Computed values

Formula, Symmetry, Case, Method, Remark, Result
calcium tetraborate (CaB4O7), "Pmn2_1, No. 31", "Be(B), Wyckoff position 4b at (0.25, 0.82, 0.02)", r2SCAN with HSE06 band edges, further charges may be stable, no. of unpaired e⁻ (charge 0) 1; no. of unpaired e⁻ (charge -1) 0.00
IGZO (ZnInGaO4), "R3m, No. 160", Ce(In), r2SCAN with HSE06 band edges, further charges may be stable, no. of unpaired e⁻ (charge +1) 0.00; no. of unpaired e⁻ (charge 0) 1
Ca11Al14O32, "C2, No. 5", "V(Al), site 2a: 0 0.74 0", r2SCAN with HSE06 band edges, further charges may be stable, no. of unpaired e⁻ (charge +1) 0.00; no. of unpaired e⁻ (charge 0) 1; no. of unpaired e⁻ (charge -1) 0.00; no. of unpaired e⁻ (charge -2) 1; no. of unpaired e⁻ (charge -3) 0.00
dimagnesium titanate (Mg2TiO4), "P4_122, No. 91", "V(Mg), site 4a: 0 0.25 0", r2SCAN with HSE06 band edges, -, no. of unpaired e⁻ (charge +3) 1; no. of unpaired e⁻ (charge +2) 0.00; no. of unpaired e⁻ (charge +1) 1; no. of unpaired e⁻ (charge 0) 0.00; no. of unpaired e⁻ (charge -1) 1; no. of unpaired e⁻ (charge -2) 0.00